Computed values

Q: What does r²SCAN give for the (331) surface plane of half-Heusler NiZnSb (no spin)?
A: The surface energy is 1.04 J/m2.